Simulation summary

We ran r²SCAN+rVV10 on V_Te^0 in Sr6Mg2Sb2Te5 [R-3m, No. 166] and found that its ΔM_tot per vacancy is 0.00 μB.
We ran r²SCAN on V_Ba^0 in Ba10CuB5N12 [P4_2/mnm, No. 136] (remark: unsure) and found that its ΔM_tot per vacancy is 0.00 μB.
When a neutral Te vacancy in BiZr4Te3 [Pmmn] is calculated with r²SCAN+rVV10, the ΔM_tot per vacancy is 0.00 μB.
We ran r²SCAN on V_O^0 in TaO(AsO4) [Pca2_1, No. 29] and found that its ΔM_tot per vacancy is 0.00 μB.
When V_O^0 in Ag15Cd4O20 [R3c, No. 161] is calculated with r²SCAN, the ΔM_tot per vacancy is 0.00 μB.
We ran r²SCAN+rVV10 on V_Hg^0 in ordered Mg0.5Hg0.5Te [R-3m, No. 166] and found that its ΔM_tot per vacancy is 0.00 μB.
We ran r²SCAN on V_O^0 in Ag2WO4 (silver(I) tungstate) [Pnnm, No. 58] and found that its ΔM_tot per vacancy is 0.00 μB.
We ran r²SCAN on a neutral C vacancy in TaNbC [P-3m1] and found that its ΔM_tot per vacancy is 0.00 μB.
We ran r²SCAN on V_O^0 in α-caesium molybdate and found that its ΔM_tot per vacancy is 0.00 μB.
We ran r²SCAN on V_N^0 in Mg4TiN4 [Cmcm, No. 63] and found that its ΔM_tot per vacancy is 1 μB.
We ran r²SCAN on V_O^0 in GdAl22O34 [P-1, No. 2] and found that its ΔM_tot per vacancy is 0.00 μB.
When V_Se^0 in Cs3WAsSe3 [Pnma, No. 62] is calculated with r²SCAN, the ΔM_tot per vacancy is 0.00 μB.
When V_O^0 in CaGdO2 [R-3m, No. 166] is calculated with r²SCAN, the ΔM_tot per vacancy is 0.49 μB.
We ran r²SCAN on V_O^0 in double perovskite Sr2DySbO6 (remark: 4f moments left out) and found that its ΔM_tot per vacancy is 0.00 μB.
We ran r²SCAN on V_O^0 in BaSrPb2O6 [Pmn2_1, No. 31] and found that its ΔM_tot per vacancy is 0.00 μB.
When a neutral Ti vacancy in Ti33Ge2Si13 [I422] is calculated with r²SCAN, the ΔM_tot per vacancy is 0.02 μB.
We ran r²SCAN on a neutral Ga vacancy in Ti6RhGa [P4/mmm] and found that its ΔM_tot per vacancy is 2.62 μB.
When V_Al^0 in ZrAl8C7 [R-3m, No. 166] is calculated with r²SCAN, the ΔM_tot per vacancy is 1.15 μB.
We ran r²SCAN on V_Ni^0 in Mo2NiPt3 [Pmmn, No. 59] and found that its ΔM_tot per vacancy is 0.00 μB.
When a neutral Ru vacancy in Mg2RuF6 [P42/mnm] is calculated with r²SCAN (remark: unsure), the ΔM_tot per vacancy is 0.00 μB.
We ran r²SCAN on V_Cu^0 in Rb6Cu3MnTa2Se4S8 [Fddd, No. 70] and found that its ΔM_tot per vacancy is 1 μB.
When V_Te^0 in Na2Ba2HgPo2Te [R-3m, No. 166] is calculated with r²SCAN+rVV10, the ΔM_tot per vacancy is 0.00 μB.
We ran r²SCAN+rVV10 on V_Pb^0 in Pb6La2HfSn2Te13 [P-1, No. 2] and found that its ΔM_tot per vacancy is 0.00 μB.
We ran r²SCAN on V_Au^0 in ZrAuIn [F-43m, No. 216] and found that its ΔM_tot per vacancy is 0.00 μB.
When V_O^0 in karrooite (magnesium dititanate) is calculated with r²SCAN (remark: unsure), the ΔM_tot per vacancy is 0.00 μB.
When a neutral N vacancy in Hf7Ta2C4N5 [Fm-3m] is calculated with r²SCAN, the ΔM_tot per vacancy is 0.00 μB.
When V_Zn^0 in Mg2Zn22S23 [Pm, No. 6] is calculated with r²SCAN, the ΔM_tot per vacancy is 0.00 μB.
We ran r²SCAN on V_In^0 in In4GeS4 [Pa-3, No. 205] and found that its ΔM_tot per vacancy is 1 μB.
We ran r²SCAN on V_S^0 in K12BaY13BiS25 [P1, No. 1] and found that its ΔM_tot per vacancy is 0.00 μB.
We ran r²SCAN+rVV10 on V_Te^0 in KAcTe2 [R-3m, No. 166] and found that its ΔM_tot per vacancy is 0.00 μB.
We ran r²SCAN on V_O^0 in Be3Ga2Hf3O12 [Ia-3d, No. 230] and found that its ΔM_tot per vacancy is 0.00 μB.
We ran r²SCAN on V_N^0 in YbMg2N2 [P-3m1, No. 164] and found that its ΔM_tot per vacancy is 0.58 μB.